crystal & space group & theory & result \\
\hline
Mg-Au-Sn compound MgAu$_{6}$Sn & No. 123 & r2SCAN meta-GGA & mean Bader charge (Mg) 1.66 e; mean Bader charge (Au) -0.40 e; mean Bader charge (Sn) 0.76 e \\
NaSrTaS$_{4}$ (sodium strontium tantalum sulfide) & No. 11 & r2SCAN+rVV10 & mean Bader charge (Na) 0.88 e; mean Bader charge (Sr) 1.58 e; mean Bader charge (Ta) 2.06 e; mean Bader charge (S) -1.13 e \\
Hf$_{4}$Ni$_{3}$P$_{8}$ (hafnium nickel phosphide) & No. 115 & r2SCAN meta-GGA & mean Bader charge (Hf) 1.82 e; mean Bader charge (Ni) -0.06 e; mean Bader charge (P) -0.89 e \\
Ca-Y-Zn compound CaY$_{3}$Zn$_{2}$ & No. 123 & r2SCAN meta-GGA & mean Bader charge (Ca) 1.07 e; mean Bader charge (Y) 0.81 e; mean Bader charge (Zn) -1.74 e \\
Ca$_{2}$Rh$_{3}$Sb (calcium rhodium antimonide) & No. 166 & r2SCAN meta-GGA & mean Bader charge (Ca) 1.34 e; mean Bader charge (Rh) -0.85 e; mean Bader charge (Sb) -0.13 e \\
La$_{2}$Pd$_{3}$PtP$_{4}$ (lanthanum palladium platinum phosphide) & No. 115 & r2SCAN meta-GGA & mean Bader charge (La) 1.66 e; mean Bader charge (Pd) -0.32 e; mean Bader charge (Pt) -0.61 e; mean Bader charge (P) -0.44 e \\
H2 Na2 Te1 & No. 15 & r2SCAN meta-GGA & mean Bader charge (Na) 0.84 e; mean Bader charge (H) -0.05 e; mean Bader charge (Te) -1.57 e \\
Ti-Ir-Al compound Ti$_{8}$Ir$_{7}$Al$_{15}$ & No. 44 & r2SCAN meta-GGA & mean Bader charge (Ti) 1.26 e; mean Bader charge (Ir) -4.71 e; mean Bader charge (Al) 1.53 e \\
Y-Pd-Ga compound Y$_{8}$PdGa$_{2}$ & No. 12 & r2SCAN meta-GGA & mean Bader charge (Y) 0.97 e; mean Bader charge (Pd) -2.80 e; mean Bader charge (Ga) -2.47 e \\
POCl2F & P21/c & r2SCAN+rVV10 & mean Bader charge (P) 3.48 e; mean Bader charge (O) -1.46 e; mean Bader charge (Cl) -0.60 e; mean Bader charge (F) -0.82 e \\
double perovskite Sr$_{2}$CrSbO$_{6}$ & No. 87 & r2SCAN+U & mean Bader charge (Sr) 1.63 e; mean Bader charge (Cr) 1.92 e; mean Bader charge (Sb) 3.09 e; mean Bader charge (O) -1.38 e \\
RbNaCoBr$_{4}$ (rubidium sodium cobalt bromide) & No. 11 & r2SCAN+U+rVV10 & mean Bader charge (Rb) 0.86 e; mean Bader charge (Na) 0.89 e; mean Bader charge (Co) 1.06 e; mean Bader charge (Br) -0.70 e \\
C$_{10}$H$_{16}$O$_{5}$ & No. 1 & r2SCAN+rVV10 & mean Bader charge (C) 0.45 e; mean Bader charge (H) 0.07 e; mean Bader charge (O) -1.13 e \\
Mg3Pt2Ge2 & Pbcm & r2SCAN meta-GGA & mean Bader charge (Mg) 1.62 e; mean Bader charge (Pt) -1.89 e; mean Bader charge (Ge) -0.53 e \\
CsFe2PdCl8 & C2/m & r2SCAN+U+rVV10 & mean Bader charge (Cs) 0.90 e; mean Bader charge (Fe) 1.58 e; mean Bader charge (Pd) 0.61 e; mean Bader charge (Cl) -0.58 e \\
Sc-Ir-Pt compound ScIrPt$_{2}$ & No. 123 & r2SCAN meta-GGA & mean Bader charge (Sc) 1.68 e; mean Bader charge (Ir) -0.50 e; mean Bader charge (Pt) -0.59 e \\
Mg3N2 & P63/mmc & r2SCAN meta-GGA & mean Bader charge (Mg) 1.66 e; mean Bader charge (N) -2.49 e \\
As1 F1 Se2 Sr1 & No. 129 & r2SCAN+rVV10 & mean Bader charge (Sr) 1.60 e; mean Bader charge (As) 0.63 e; mean Bader charge (Se) -0.69 e; mean Bader charge (F) -0.85 e \\
Mg-Ti-Zn compound MgTi$_{3}$Zn$_{4}$ & No. 47 & r2SCAN meta-GGA & mean Bader charge (Mg) 1.56 e; mean Bader charge (Ti) 1.07 e; mean Bader charge (Zn) -1.19 e \\
Sr$_{4}$Zn$_{2}$GaSi$_{5}$ (strontium zinc gallium silicide) & No. 187 & r2SCAN meta-GGA & mean Bader charge (Sr) 1.37 e; mean Bader charge (Zn) -0.32 e; mean Bader charge (Ga) -0.43 e; mean Bader charge (Si) -0.88 e \\
MgRu4Si3 & P4/mmm & r2SCAN meta-GGA & mean Bader charge (Mg) 1.61 e; mean Bader charge (Ru) -0.91 e; mean Bader charge (Si) 0.68 e \\
Mg2PdBi2 & Ibam & r2SCAN meta-GGA & mean Bader charge (Mg) 1.52 e; mean Bader charge (Pd) -1.17 e; mean Bader charge (Bi) -0.94 e \\
BiSnS2Cl & C2/m & r2SCAN+rVV10 & mean Bader charge (Bi) 1.38 e; mean Bader charge (Sn) 1.21 e; mean Bader charge (S) -0.94 e; mean Bader charge (Cl) -0.70 e \\
schafarzikite-type ZnSb$_{2}$O$_{4}$ & - & r2SCAN meta-GGA & mean Bader charge (Zn) 1.39 e; mean Bader charge (Sb) 1.90 e; mean Bader charge (O) -1.30 e \\
Sr-Cu-Zn compound SrCu$_{2}$Zn$_{2}$ & No. 139 & r2SCAN meta-GGA & mean Bader charge (Sr) 1.37 e; mean Bader charge (Cu) -0.58 e; mean Bader charge (Zn) -0.11 e \\
Tl3AmSe3 & P21/m & r2SCAN+rVV10 & mean Bader charge (Tl) 0.48 e; mean Bader charge (Am) 1.60 e; mean Bader charge (Se) -1.01 e \\
Sr-Co-In compound SrCo$_{4}$In$_{6}$ & No. 42 & r2SCAN meta-GGA & mean Bader charge (Sr) 1.31 e; mean Bader charge (Co) -0.34 e; mean Bader charge (In) 0.01 e \\
Pt4AgZn5 & P4/mmm & r2SCAN meta-GGA & mean Bader charge (Pt) -0.69 e; mean Bader charge (Ag) -0.22 e; mean Bader charge (Zn) 0.60 e \\
Pd-Pt-Al compound Pd$_{4}$Pt$_{5}$Al$_{4}$ & No. 87 & r2SCAN meta-GGA & mean Bader charge (Pd) -0.65 e; mean Bader charge (Pt) -1.18 e; mean Bader charge (Al) 2.12 e \\
MgInTiCl6 & Cc & r2SCAN+U+rVV10 & mean Bader charge (Mg) 1.74 e; mean Bader charge (In) 0.86 e; mean Bader charge (Ti) 1.93 e; mean Bader charge (Cl) -0.75 e \\
C$_{11}$H$_{19}$ClNNbOSi & No. 2 & r2SCAN+rVV10 & mean Bader charge (Cl) -0.66 e \\
Sc-Mn-Co compound ScMn$_{2}$Co$_{9}$ & No. 166 & r2SCAN meta-GGA & mean Bader charge (Sc) 1.61 e; mean Bader charge (Mn) 0.62 e; mean Bader charge (Co) -0.32 e \\